First-principles data

crystal	symmetry	functional	atomic volume [Å^3/atom]
SrHgIn2Ge	#107	HSE06	26.9